Relaxed structures from a DFT study of Ce on B's site in Al7BN8 (Cm)

They can include metastable forms and reference structures, such as a clean host or a free molecule. Learned potentials proposed many of the starting structures, and made any amorphous part.

A periodic cell (Al42B5CeN48, net moment 1 μB), relaxed in HSE06 with forces of up to 0.10 eV/Å left:
96
Lattice="9.7657 0 0.0055 4.8829 -9.1373 0.0027 -0.0177 0 -10.5579" pbc="T T T"
Al 5.006 -0.003 -10.551
Al 5.014 -6.081 -10.543
N 12.914 -6.095 -10.544
Al 9.896 -3.063 -10.542
N 8.03 -3.048 -10.547
Al 0.022 -0.003 -10.549
N 3.113 -0.002 -10.489
Al 7.387 -7.522 -9.758
Al 2.503 -1.619 -9.758
N 10.42 -7.59 -9.716
Al 12.262 -7.592 -9.702
N 5.537 -1.553 -9.719
Al 7.379 -1.55 -9.705
N 5.497 -7.63 -9.617
Al 2.494 -4.631 -9.639
N 10.375 -4.6 -9.619
N 5.493 -4.543 -9.621
Al 7.377 -4.511 -9.636
N 10.379 -1.514 -9.616
N 8.135 -7.209 -8.099
N 3.252 -1.931 -8.099
Al 4.783 -7.562 -7.88
Al 9.967 -7.507 -7.931
Al 4.937 -4.598 -7.851
Al 5.084 -1.635 -7.932
Al 9.665 -1.581 -7.879
N 12.663 -7.477 -7.819
N 3.031 -4.821 -7.788
Al 9.821 -4.545 -7.849
N 7.916 -4.319 -7.785
N 7.778 -1.663 -7.823
Ce 2.571 0 -7.061
N 5.546 -6.125 -7.006
B 12.202 -6.095 -7.006
N 10.609 -6.04 -6.979
Al 7.389 -5.936 -7.015
Al 2.505 -3.203 -7.016
N 5.727 -3.103 -6.982
B 7.319 -3.046 -7.008
N 10.428 -3.017 -7.005
N 0.271 -0.004 -7.016
N 5.384 -0.002 -6.996
Al 7.344 -0.002 -6.969
N 12.766 -6.103 -5.398
N 7.884 -3.039 -5.401
Al 4.893 -6.109 -5.279
N 7.994 -6.116 -5.268
Al 9.883 -6.084 -5.25
Al 5 -3.06 -5.253
N 3.113 -3.028 -5.27
Al 9.776 -3.033 -5.278
N 7.862 -0.003 -5.195
Al 9.719 -0.003 -5.196
Al 4.982 -0.004 -5.131
N 3.145 -0.003 -4.85
Al 2.502 -4.552 -4.383
N 5.503 -4.609 -4.368
Al 7.385 -4.591 -4.38
N 10.385 -4.534 -4.366
N 5.482 -7.611 -4.346
N 10.406 -7.578 -4.313
Al 12.254 -7.609 -4.321
N 5.524 -1.565 -4.316
Al 7.372 -1.534 -4.324
N 10.366 -1.531 -4.345
Al 7.377 -7.543 -4.22
Al 2.494 -1.601 -4.225
Al 4.962 -7.627 -2.557
Al 9.847 -7.583 -2.551
N 7.934 -4.682 -2.552
Al 4.967 -4.569 -2.591
Al 9.85 -4.574 -2.59
N 3.051 -4.461 -2.554
Al 4.964 -1.56 -2.554
Al 9.846 -1.516 -2.554
N 12.818 -7.751 -2.493
N 7.937 -1.391 -2.495
N 7.93 -7.425 -2.425
N 3.046 -1.718 -2.429
N 5.716 -6.086 -1.738
B 7.366 -6.056 -1.715
N 10.448 -6.069 -1.711
Al 12.284 -6.087 -1.705
B 2.483 -3.087 -1.718
N 5.565 -3.074 -1.714
Al 7.401 -3.056 -1.708
N 10.6 -3.057 -1.736
N 0.691 -0.002 -1.71
Al 2.528 -0.003 -1.692
N 5.714 -0.003 -1.749
B 7.361 -0.003 -1.724
N 7.87 -6.009 -0.197
N 2.987 -3.133 -0.199
N 7.91 -0.003 -0.141
Al 9.769 -6.076 -0.007
Al 4.886 -3.067 -0.009

A periodic cell (Al42B5CeN48, charge -1, net moment 2 μB), relaxed in HSE06 with forces of up to 0.17 eV/Å left:
96
Lattice="9.7657 0 0.0055 4.8829 -9.1373 0.0027 -0.0177 0 -10.5579" pbc="T T T"
Al 0.016 -0.005 -10.551
Al 9.878 -9.13 -10.543
Al 5.004 -6.089 -10.541
N 12.903 -6.088 -10.535
N 3.102 -0.007 -10.474
Al 2.504 -1.625 -9.751
N 10.408 -7.581 -9.702
Al 12.252 -7.58 -9.683
Al 7.383 -7.531 -9.733
Al 7.376 -4.507 -9.674
N 5.533 -1.549 -9.727
Al 7.379 -1.547 -9.74
N 5.493 -7.634 -9.61
Al 2.495 -4.621 -9.636
N 10.378 -4.592 -9.618
N 5.49 -4.546 -9.631
N 10.379 -1.516 -9.615
N 8.122 -7.238 -8.066
N 3.249 -1.932 -8.093
Al 4.78 -7.562 -7.875
Al 9.957 -7.515 -7.915
Al 4.938 -4.598 -7.859
N 7.775 -1.659 -7.863
Al 5.083 -1.633 -7.938
Al 9.658 -1.589 -7.88
N 12.661 -7.472 -7.805
N 3.03 -4.819 -7.784
Al 9.818 -4.54 -7.849
N 7.913 -4.333 -7.83
N 5.547 -6.123 -7.006
B 12.203 -6.096 -7.002
N 10.606 -6.04 -6.978
Al 7.393 -5.928 -7.007
Al 2.502 -3.203 -7.005
N 5.72 -3.106 -7.005
B 7.323 -3.052 -7.044
N 10.425 -3.017 -6.994
N 0.256 -0.006 -7.016
Ce 2.571 -0.022 -7.026
N 5.397 -0.008 -6.992
Al 7.357 -0.016 -6.964
N 7.869 -3.037 -5.524
N 12.775 -6.104 -5.395
Al 4.905 -6.1 -5.273
N 7.994 -6.094 -5.255
Al 5.021 -3.057 -5.257
N 3.125 -3.024 -5.265
Al 9.748 -3.03 -5.251
Al 9.882 -6.082 -5.245
N 7.858 -0.023 -5.18
Al 9.712 0 -5.191
Al 5.004 -0.009 -5.124
N 8.05 -9.133 -4.831
Al 2.509 -4.551 -4.375
N 5.518 -4.603 -4.369
N 10.397 -4.54 -4.369
N 10.386 -1.514 -4.357
N 5.487 -7.609 -4.346
N 10.41 -7.575 -4.309
Al 12.258 -7.614 -4.313
Al 7.418 -4.53 -4.345
N 5.545 -1.569 -4.313
Al 7.413 -1.597 -4.283
Al 7.386 -7.531 -4.206
Al 2.506 -1.595 -4.212
Al 4.955 -7.638 -2.552
Al 4.991 -4.572 -2.59
N 3.069 -4.45 -2.551
Al 9.805 -4.54 -2.6
Al 4.988 -1.551 -2.552
Al 9.798 -1.544 -2.572
N 12.813 -7.708 -2.487
Al 9.839 -7.569 -2.546
N 7.9 -4.808 -2.496
N 7.925 -7.461 -2.408
N 3.064 -1.72 -2.421
N 7.904 -1.257 -2.434
Al 7.446 -3.05 -1.811
N 10.579 -9.112 -1.733
B 12.24 -9.095 -1.705
N 5.701 -6.109 -1.726
B 7.365 -6.092 -1.7
Al 12.276 -6.06 -1.703
N 10.439 -6.045 -1.714
B 2.495 -3.082 -1.714
N 5.59 -3.071 -1.724
N 10.626 -3.053 -1.728
N 0.682 -0.022 -1.714
Al 2.519 -0.022 -1.684
N 7.867 -6.035 -0.171
N 3.003 -3.131 -0.193
N 12.789 -9.107 -0.11
Al 9.767 -6.069 -0.009
Al 4.904 -3.066 -0.025
Al 9.912 -3.059 0.006
N 8.048 -3.045 -0.037

A periodic cell (Al42B5CeN48, charge -2, net moment 1 μB), relaxed in HSE06 with forces of up to 0.11 eV/Å left:
96
Lattice="9.7657 0 0.0055 4.8829 -9.1373 0.0027 -0.0177 0 -10.5579" pbc="T T T"
Al 4.89 -9.133 -10.551
N 7.979 -9.129 -10.464
N 8.01 -3.056 -10.53
Al 9.877 -3.044 -10.541
Al 4.986 -0.018 -10.546
Al 12.26 -7.593 -9.775
N 10.41 -7.594 -9.736
Al 7.385 -7.515 -9.745
Al 2.493 -4.632 -9.714
Al 2.493 -1.592 -9.706
N 5.515 -1.563 -9.692
Al 7.36 -1.569 -9.67
N 5.495 -7.621 -9.617
N 5.497 -4.553 -9.623
N 10.37 -4.591 -9.642
Al 7.377 -4.527 -9.633
N 10.366 -1.504 -9.601
N 8.126 -7.212 -8.089
N 3.23 -1.876 -8.034
Al 4.767 -7.546 -7.884
Al 9.965 -7.507 -7.949
N 12.654 -7.486 -7.902
N 3.027 -4.792 -7.877
Al 4.932 -4.605 -7.854
Al 9.823 -4.541 -7.868
Al 5.066 -1.62 -7.904
Al 9.661 -1.578 -7.866
N 7.915 -4.321 -7.781
N 7.775 -1.667 -7.795
B 12.21 -6.084 -7.084
N 5.124 -9.133 -7.015
Ce 7.435 -9.104 -6.99
N 10.281 -9.123 -6.986
Al 12.247 -9.105 -6.955
N 5.542 -6.122 -6.99
N 10.594 -6.032 -7.028
Al 7.384 -5.934 -6.999
Al 2.514 -3.219 -6.998
N 5.723 -3.101 -6.98
B 7.323 -3.042 -6.995
N 10.43 -3.021 -7.007
N 12.74 -6.107 -5.626
N 7.9 -3.034 -5.398
N 8.018 -6.124 -5.264
Al 9.925 -6.086 -5.261
Al 9.802 -3.046 -5.267
N 12.738 -9.096 -5.165
Al 4.833 -6.112 -5.231
N 3.116 -3.076 -5.242
Al 4.999 -3.067 -5.243
Al 9.705 0 -5.188
Al 9.908 -9.129 -5.111
N 3.185 -0.016 -4.822
N 5.524 -7.636 -4.37
N 5.531 -4.598 -4.374
Al 7.4 -4.595 -4.368
N 10.411 -4.542 -4.367
N 10.438 -7.569 -4.31
Al 2.572 -4.693 -4.298
N 5.532 -1.571 -4.309
Al 7.38 -1.518 -4.312
N 10.376 -1.529 -4.345
Al 7.402 -7.551 -4.198
Al 12.328 -7.466 -4.24
Al 2.512 -1.628 -4.202
Al 4.866 -7.57 -2.593
Al 4.879 -4.628 -2.614
Al 9.895 -4.563 -2.587
Al 9.897 -7.595 -2.546
N 7.964 -4.698 -2.545
N 2.995 -4.237 -2.45
Al 4.949 -1.584 -2.545
N 7.929 -1.468 -2.487
Al 9.832 -1.491 -2.548
N 12.761 -7.972 -2.393
N 7.964 -7.421 -2.411
N 3.037 -1.643 -2.401
Al 12.367 -6.086 -1.913
N 5.555 -9.1 -1.714
Al 7.393 -9.1 -1.677
N 5.761 -6.091 -1.73
B 7.385 -6.062 -1.713
N 10.49 -6.068 -1.73
N 5.55 -3.112 -1.719
Al 7.387 -3.103 -1.706
B 2.485 -3.007 -1.685
N 10.571 -3.008 -1.716
N 5.685 -0.054 -1.726
B 7.355 -0.085 -1.696
N 7.894 -6.012 -0.187
N 12.931 -6.095 -0.077
N 2.981 -3.073 -0.148
N 7.9 -0.059 -0.096
Al 5.025 -6.082 -0.009
Al 9.797 -6.074 -0.042
Al 4.879 -3.074 -0.013

A periodic cell (Al42B5CeN48, charge -3, net moment 2 μB), relaxed in HSE06 with forces of up to 0.13 eV/Å left:
96
Lattice="9.7657 0 0.0055 4.8829 -9.1373 0.0027 -0.0177 0 -10.5579" pbc="T T T"
Al 4.889 -9.136 -10.551
N 7.964 -9.129 -10.461
N 8.001 -3.063 -10.529
Al 9.867 -3.052 -10.543
Al 4.973 -0.017 -10.526
Al 12.269 -7.594 -9.765
Al 7.369 -7.504 -9.76
N 10.424 -7.594 -9.737
Al 2.487 -4.627 -9.703
Al 2.477 -1.596 -9.685
N 5.53 -1.563 -9.697
Al 7.373 -1.569 -9.656
N 5.481 -7.613 -9.635
N 10.362 -4.595 -9.641
N 5.492 -4.55 -9.624
Al 7.376 -4.535 -9.625
N 10.351 -1.515 -9.617
N 8.143 -7.108 -8.145
N 3.242 -1.955 -8.05
Al 4.795 -7.557 -7.88
Al 9.962 -7.52 -7.947
N 12.677 -7.491 -7.899
N 3.023 -4.809 -7.869
Al 4.923 -4.588 -7.854
Al 9.814 -4.553 -7.865
Al 5.053 -1.605 -7.915
Al 9.703 -1.561 -7.859
N 7.91 -4.302 -7.774
N 7.808 -1.667 -7.789
B 12.219 -6.095 -7.081
N 5.175 -9.126 -7.017
Ce 7.589 -9.039 -7.05
N 5.539 -6.106 -6.993
N 10.603 -6.041 -7.029
Al 7.378 -5.914 -6.996
Al 2.505 -3.231 -6.986
N 5.729 -3.087 -6.982
B 7.328 -3.027 -6.999
N 10.425 -3.035 -7.003
N 5.453 0 -6.981
Al 12.269 -9.11 -6.946
N 12.744 -6.115 -5.623
N 7.897 -3.033 -5.389
N 8.006 -6.12 -5.261
Al 9.913 -6.104 -5.272
Al 9.795 -3.052 -5.266
Al 4.874 -9.135 -5.21
N 12.778 -9.096 -5.158
Al 4.834 -6.111 -5.24
N 3.114 -3.092 -5.232
Al 4.997 -3.058 -5.245
Al 9.871 -9.117 -5.124
N 3.168 -0.036 -4.759
N 5.505 -7.622 -4.352
N 5.523 -4.595 -4.374
Al 7.393 -4.592 -4.369
N 10.405 -4.555 -4.372
N 10.441 -7.573 -4.308
Al 2.568 -4.708 -4.295
N 5.534 -1.562 -4.312
Al 7.384 -1.505 -4.315
N 10.364 -1.544 -4.336
Al 7.384 -7.565 -4.211
Al 12.333 -7.478 -4.244
Al 2.496 -1.637 -4.203
Al 4.86 -7.574 -2.585
Al 9.883 -7.599 -2.55
N 7.956 -4.69 -2.55
Al 4.87 -4.622 -2.615
Al 9.886 -4.568 -2.592
Al 4.941 -1.578 -2.551
N 7.921 -1.467 -2.481
Al 9.824 -1.496 -2.547
N 12.756 -7.973 -2.385
N 7.95 -7.414 -2.415
N 2.988 -4.242 -2.443
N 3.03 -1.659 -2.394
Al 12.354 -6.089 -1.913
N 5.551 -9.104 -1.716
Al 7.391 -9.107 -1.686
N 5.746 -6.085 -1.733
B 7.379 -6.061 -1.721
N 10.477 -6.071 -1.729
N 5.54 -3.108 -1.718
Al 7.378 -3.1 -1.703
B 2.486 -3.011 -1.681
N 10.558 -3.017 -1.717
N 5.673 -0.052 -1.716
B 7.349 -0.081 -1.69
N 7.886 -6.006 -0.209
N 12.921 -6.089 -0.076
N 2.974 -3.073 -0.149
N 7.901 -0.06 -0.094
Al 5.013 -6.075 -0.012
Al 9.789 -6.082 -0.034
Al 4.873 -3.065 -0.007

A periodic cell (Al42B5CeN48, charge +1), relaxed in DD-RSH-CAM:
96
Lattice="9.7657 0 0.0055 4.8829 -9.1373 0.0027 -0.0177 0 -10.5579" pbc="T T T"
Al 0.012 -0.002 -10.552
Al 5.008 -6.081 -10.544
N 12.909 -6.099 -10.543
Al 9.891 -3.06 -10.541
N 8.026 -3.042 -10.546
N 3.114 -0.001 -10.485
Al 5.008 -0.002 -10.546
Al 7.376 -7.532 -9.764
Al 2.494 -1.608 -9.766
N 10.409 -7.584 -9.703
Al 12.258 -7.592 -9.701
N 5.526 -1.556 -9.706
Al 7.375 -1.548 -9.704
N 5.493 -7.63 -9.618
Al 2.489 -4.636 -9.649
N 10.373 -4.596 -9.62
N 5.491 -4.545 -9.623
Al 7.372 -4.505 -9.645
N 10.377 -1.51 -9.615
N 8.092 -7.298 -8.045
N 3.21 -1.841 -8.047
Al 4.797 -7.559 -7.881
Al 9.969 -7.506 -7.926
Al 4.944 -4.606 -7.855
Al 9.827 -4.535 -7.851
Al 5.087 -1.635 -7.929
Al 9.68 -1.582 -7.879
N 12.678 -7.492 -7.812
N 3.034 -4.804 -7.794
N 7.918 -4.337 -7.79
N 7.794 -1.647 -7.815
Ce 7.483 -9.136 -7.048
N 5.545 -6.124 -7.001
B 12.205 -6.087 -6.998
N 10.605 -6.041 -6.984
Al 7.382 -5.935 -7
Al 2.5 -3.205 -7.003
N 5.722 -3.1 -6.987
B 7.323 -3.052 -7
N 10.428 -3.015 -6.999
N 0.407 -0.002 -7.013
N 5.356 -0.002 -6.993
Al 7.315 -0.001 -6.97
N 12.762 -6.098 -5.401
N 7.879 -3.041 -5.403
Al 4.89 -6.103 -5.274
N 7.998 -6.114 -5.264
N 3.116 -3.026 -5.267
Al 9.773 -3.038 -5.272
Al 9.887 -6.082 -5.245
Al 5.005 -3.059 -5.248
N 7.884 -0.002 -5.219
Al 9.739 -0.001 -5.188
Al 4.985 -0.001 -5.128
N 3.112 -0.001 -4.939
N 5.503 -4.606 -4.366
Al 7.384 -4.591 -4.371
Al 2.501 -4.548 -4.374
N 10.386 -4.535 -4.363
N 5.485 -7.608 -4.345
N 10.402 -7.587 -4.315
Al 12.256 -7.614 -4.328
N 5.52 -1.553 -4.318
Al 7.374 -1.527 -4.33
N 10.369 -1.532 -4.343
Al 7.372 -7.529 -4.218
Al 2.49 -1.611 -4.221
Al 4.961 -7.627 -2.554
Al 4.971 -4.568 -2.588
Al 9.853 -4.573 -2.586
Al 9.844 -1.514 -2.551
N 12.817 -7.748 -2.501
Al 9.856 -7.583 -2.545
N 7.936 -4.686 -2.543
N 3.054 -4.454 -2.546
Al 4.973 -1.558 -2.548
N 7.935 -1.392 -2.503
N 7.936 -7.442 -2.433
N 3.053 -1.698 -2.436
N 5.719 -6.088 -1.735
B 7.364 -6.058 -1.71
N 10.451 -6.068 -1.713
Al 12.285 -6.085 -1.706
B 2.481 -3.082 -1.713
N 5.569 -3.071 -1.716
Al 7.402 -3.054 -1.708
N 10.602 -3.052 -1.732
N 0.688 -0.001 -1.707
Al 2.521 -0.001 -1.683
N 5.715 -0.001 -1.742
B 7.359 -0.001 -1.725
N 7.876 -6.018 -0.179
N 2.993 -3.122 -0.182
N 7.902 -0.002 -0.136
Al 9.777 -6.071 -0.014
Al 4.894 -3.071 -0.017

A periodic cell (Al42B5CeN48, net moment 1 μB), relaxed in DD-RSH-CAM with forces of up to 0.14 eV/Å left:
96
Lattice="9.7657 0 0.0055 4.8829 -9.1373 0.0027 -0.0177 0 -10.5579" pbc="T T T"
Al 5.007 -0.003 -10.551
Al 5.012 -6.082 -10.542
N 12.912 -6.095 -10.544
Al 9.893 -3.062 -10.541
N 8.027 -3.047 -10.546
Al 0.022 -0.004 -10.548
N 3.114 -0.002 -10.491
Al 7.39 -7.521 -9.759
Al 2.503 -1.619 -9.755
N 10.422 -7.589 -9.718
Al 12.261 -7.591 -9.703
N 5.536 -1.553 -9.718
Al 7.375 -1.551 -9.706
N 5.498 -7.63 -9.616
Al 2.493 -4.63 -9.642
N 10.375 -4.599 -9.621
N 5.492 -4.544 -9.623
Al 7.376 -4.511 -9.64
N 10.376 -1.516 -9.616
N 8.142 -7.204 -8.103
N 3.251 -1.93 -8.099
Al 4.779 -7.565 -7.878
Al 9.971 -7.502 -7.934
Al 4.94 -4.602 -7.853
Al 9.822 -4.543 -7.85
Al 5.08 -1.638 -7.932
Al 9.661 -1.583 -7.878
N 12.662 -7.478 -7.82
N 3.032 -4.818 -7.79
N 7.916 -4.322 -7.787
N 7.778 -1.663 -7.825
Ce 7.446 -9.13 -7.061
N 5.549 -6.128 -7.006
B 12.203 -6.092 -7.008
N 10.61 -6.039 -6.98
Al 7.393 -5.937 -7.017
Al 2.509 -3.203 -7.019
N 5.726 -3.105 -6.983
B 7.318 -3.048 -7.009
N 10.43 -3.017 -7.005
N 0.259 -0.008 -7.013
N 5.385 0 -6.997
Al 7.345 -0.003 -6.968
N 12.768 -6.102 -5.396
N 7.886 -3.039 -5.399
Al 4.895 -6.109 -5.279
N 7.996 -6.115 -5.268
Al 5.001 -3.062 -5.252
N 3.113 -3.03 -5.269
Al 9.778 -3.033 -5.277
Al 9.884 -6.083 -5.249
N 7.859 -0.003 -5.193
Al 9.712 -0.004 -5.194
Al 4.98 -0.005 -5.128
N 3.147 -0.003 -4.847
Al 2.502 -4.551 -4.382
N 5.504 -4.609 -4.368
Al 7.385 -4.593 -4.38
N 10.386 -4.534 -4.366
N 5.482 -7.613 -4.347
N 10.406 -7.579 -4.313
Al 12.251 -7.61 -4.322
N 5.523 -1.566 -4.315
Al 7.369 -1.533 -4.325
N 10.368 -1.53 -4.344
Al 7.378 -7.545 -4.221
Al 2.498 -1.6 -4.222
Al 4.963 -7.628 -2.558
Al 9.848 -7.582 -2.552
N 7.935 -4.679 -2.552
Al 4.969 -4.569 -2.591
Al 9.851 -4.574 -2.589
N 3.053 -4.463 -2.554
Al 4.966 -1.562 -2.553
Al 9.847 -1.515 -2.554
N 12.819 -7.748 -2.495
N 7.937 -1.394 -2.498
N 7.93 -7.426 -2.428
N 3.047 -1.716 -2.43
N 5.715 -6.087 -1.736
B 7.366 -6.058 -1.713
N 10.449 -6.069 -1.712
Al 12.284 -6.086 -1.704
B 2.483 -3.084 -1.714
N 5.566 -3.074 -1.714
Al 7.401 -3.056 -1.707
N 10.598 -3.056 -1.734
N 0.69 -0.002 -1.71
Al 2.526 -0.002 -1.69
N 5.713 -0.003 -1.748
B 7.361 -0.002 -1.724
N 7.873 -6.01 -0.196
N 2.988 -3.13 -0.196
N 7.91 -0.003 -0.138
Al 9.772 -6.076 -0.009
Al 4.888 -3.067 -0.01

A periodic cell (Al42B5CeN48, charge -1, net moment 2 μB), relaxed in DD-RSH-CAM with forces of up to 0.17 eV/Å left:
96
Lattice="9.7657 0 0.0055 4.8829 -9.1373 0.0027 -0.0177 0 -10.5579" pbc="T T T"
Al 0.016 -0.003 -10.55
Al 9.88 -9.131 -10.543
Al 5.002 -6.089 -10.542
N 12.9 -6.089 -10.536
Al 9.894 -3.057 -10.549
N 3.103 -0.007 -10.474
Al 2.509 -1.629 -9.755
N 10.408 -7.582 -9.701
Al 12.249 -7.58 -9.685
Al 7.382 -7.53 -9.732
Al 7.376 -4.508 -9.674
N 5.536 -1.55 -9.728
Al 7.379 -1.547 -9.739
N 5.49 -7.631 -9.61
Al 2.494 -4.623 -9.64
N 10.378 -4.591 -9.619
N 5.49 -4.547 -9.633
N 10.383 -1.514 -9.612
N 8.121 -7.237 -8.068
N 3.258 -1.938 -8.101
Al 4.775 -7.56 -7.874
Al 9.954 -7.513 -7.916
Al 4.94 -4.6 -7.86
N 7.777 -1.657 -7.862
Al 5.089 -1.638 -7.941
Al 9.656 -1.585 -7.877
N 12.66 -7.472 -7.807
N 3.031 -4.817 -7.787
Al 9.821 -4.536 -7.85
N 7.915 -4.337 -7.83
N 5.548 -6.123 -7.007
B 12.202 -6.095 -7.004
N 10.605 -6.04 -6.979
Al 7.396 -5.931 -7.008
Al 2.508 -3.204 -7.01
N 5.721 -3.108 -7.006
B 7.325 -3.055 -7.042
N 10.43 -3.014 -6.994
N 0.245 -0.001 -7.012
Ce 2.566 -0.031 -7.029
N 5.397 -0.01 -6.994
Al 7.357 -0.015 -6.963
N 7.871 -3.037 -5.521
N 12.776 -6.104 -5.394
Al 4.906 -6.101 -5.274
N 7.994 -6.092 -5.253
Al 5.021 -3.056 -5.257
N 3.124 -3.025 -5.266
Al 9.75 -3.03 -5.251
Al 9.883 -6.081 -5.245
N 7.855 -0.022 -5.178
Al 9.705 -0.001 -5.188
Al 4.998 -0.007 -5.123
N 8.048 -9.132 -4.828
N 5.517 -4.602 -4.37
Al 2.509 -4.55 -4.376
N 10.398 -4.54 -4.368
N 10.384 -1.514 -4.355
N 5.488 -7.61 -4.347
N 10.409 -7.575 -4.309
Al 12.255 -7.614 -4.314
Al 7.416 -4.531 -4.344
N 5.542 -1.567 -4.314
Al 7.407 -1.594 -4.285
Al 7.389 -7.532 -4.205
Al 2.506 -1.592 -4.212
Al 4.956 -7.637 -2.552
Al 4.991 -4.572 -2.591
N 3.068 -4.453 -2.551
Al 9.808 -4.542 -2.599
Al 4.988 -1.553 -2.553
Al 9.8 -1.541 -2.57
N 12.814 -7.706 -2.49
Al 9.84 -7.569 -2.545
N 7.902 -4.807 -2.494
N 7.926 -7.461 -2.41
N 3.062 -1.717 -2.423
N 7.904 -1.26 -2.435
Al 7.444 -3.05 -1.807
N 10.578 -9.113 -1.732
B 12.241 -9.098 -1.706
N 5.7 -6.108 -1.726
B 7.367 -6.091 -1.699
Al 12.276 -6.061 -1.704
N 10.44 -6.047 -1.714
B 2.494 -3.08 -1.713
N 5.589 -3.071 -1.725
N 10.623 -3.052 -1.726
N 0.682 -0.02 -1.712
Al 2.518 -0.02 -1.682
N 7.87 -6.036 -0.169
N 3.006 -3.132 -0.193
N 12.79 -9.107 -0.108
Al 9.768 -6.07 -0.01
Al 4.906 -3.067 -0.027
N 8.047 -3.044 -0.035

A periodic cell (Al42B5CeN48, charge -2, net moment 1 μB), relaxed in DD-RSH-CAM with forces of up to 0.17 eV/Å left:
96
Lattice="9.7657 0 0.0055 4.8829 -9.1373 0.0027 -0.0177 0 -10.5579" pbc="T T T"
Al 4.895 -9.135 -10.551
N 7.982 -9.128 -10.471
N 8.008 -3.059 -10.529
Al 9.875 -3.046 -10.539
Al 4.988 -0.017 -10.546
Al 12.261 -7.592 -9.775
N 10.414 -7.595 -9.736
Al 7.386 -7.52 -9.742
Al 2.491 -4.629 -9.713
Al 2.493 -1.587 -9.703
N 5.517 -1.562 -9.693
Al 7.36 -1.569 -9.671
N 5.494 -7.622 -9.616
N 5.496 -4.553 -9.624
N 10.368 -4.592 -9.641
Al 7.376 -4.529 -9.634
N 10.365 -1.506 -9.603
N 8.135 -7.206 -8.09
N 3.23 -1.876 -8.031
Al 4.769 -7.549 -7.883
Al 9.971 -7.503 -7.948
N 12.658 -7.486 -7.903
N 3.029 -4.79 -7.875
Al 4.935 -4.609 -7.854
Al 9.825 -4.539 -7.865
Al 5.066 -1.621 -7.906
Al 9.659 -1.58 -7.868
N 7.914 -4.325 -7.78
N 7.777 -1.668 -7.797
B 12.215 -6.082 -7.077
Ce 7.435 -9.086 -7.003
N 10.283 -9.124 -6.99
Al 12.248 -9.106 -6.955
N 5.545 -6.126 -6.99
N 10.597 -6.03 -7.025
Al 7.387 -5.937 -6.996
Al 2.515 -3.218 -6.995
N 5.721 -3.102 -6.98
B 7.322 -3.043 -6.998
N 10.432 -3.019 -7.005
N 0.241 0.001 -7.014
N 12.743 -6.107 -5.622
N 7.9 -3.034 -5.395
N 8.019 -6.117 -5.261
Al 9.923 -6.085 -5.26
Al 9.803 -3.048 -5.266
N 12.737 -9.098 -5.165
Al 4.837 -6.111 -5.233
N 3.117 -3.078 -5.242
Al 4.998 -3.067 -5.241
Al 9.702 -0.001 -5.186
Al 9.901 -9.127 -5.115
N 3.18 -0.015 -4.832
N 5.515 -7.636 -4.367
N 5.53 -4.598 -4.373
Al 7.399 -4.594 -4.366
N 10.411 -4.544 -4.365
N 10.435 -7.569 -4.31
Al 2.571 -4.689 -4.297
N 5.529 -1.568 -4.311
Al 7.376 -1.515 -4.313
N 10.373 -1.53 -4.345
Al 7.397 -7.551 -4.209
Al 12.324 -7.473 -4.243
Al 2.511 -1.625 -4.21
Al 4.871 -7.575 -2.59
Al 4.883 -4.623 -2.613
Al 9.893 -4.564 -2.587
Al 9.893 -7.594 -2.548
N 7.962 -4.695 -2.543
Al 4.95 -1.583 -2.546
N 7.931 -1.471 -2.488
Al 9.834 -1.494 -2.55
N 12.764 -7.968 -2.395
N 7.958 -7.423 -2.419
N 2.997 -4.242 -2.448
N 3.036 -1.644 -2.407
Al 12.36 -6.087 -1.905
N 5.555 -9.104 -1.715
Al 7.391 -9.103 -1.679
N 5.756 -6.09 -1.727
B 7.383 -6.065 -1.713
N 10.485 -6.069 -1.73
N 5.549 -3.109 -1.718
Al 7.384 -3.101 -1.703
B 2.491 -3.012 -1.687
N 10.57 -3.01 -1.714
N 5.684 -0.052 -1.726
B 7.36 -0.078 -1.701
N 7.895 -6.018 -0.188
N 12.931 -6.092 -0.072
N 2.984 -3.069 -0.147
N 7.903 -0.059 -0.094
Al 5.023 -6.084 -0.005
Al 9.799 -6.076 -0.04
Al 4.882 -3.072 -0.013
